Simulation summary

formula; space group; case; functional; remark; result; measured
A-La2O3; -; +3% [11-20] uniaxial strain; GW (G0W0 from PBE); -; theoretical smallest direct gap 5.280 eV; La2O3 (C-form, Ia-3): optical gap = 5.6 eV (film, onset of strong absorption, UV absorption edge)
AuMn6N2Zn; P4/mmm, no. 123; -; SevenNet-0 (machine-learned potential); -; average volume per atom 12 Å3/atom; -
Fe3CoNi; Fmm2; -1.2% biaxial strain in the (100) plane; MEAM (force field); -; "energy relative to the unstrained structure 0.728 meV per atom; average of the two in-plane principal stresses (tension taken as positive) -0.747 GPa"; -
tetragonal BaO2; I4/mmm, no. 139; -; LDA (VWN); -; theoretical electronic band gap 2.1 eV; -
Hf3ZrS8; P-4m2; -; HSE06@PBE; -; theoretical electronic band gap 1.7 eV; -
Hf6NbC4N3; R3m; -; PBEsol; -; DOS near EF (about ±0.4 eV) 0.216 states/eV per atom; -
Ag5CuSn2; Pm, no. 6; biaxially strained by +1% in the (001) plane; PBE; doubtful; average of the two in-plane principal stresses (tension taken as positive) 1.181 GPa; -
Sc2Se2Te; R3m, no. 160; -; LDA; -; lowest Γ-point phonon frequency excluding acoustic modes (imaginary reported as negative) 63.33 1/cm; -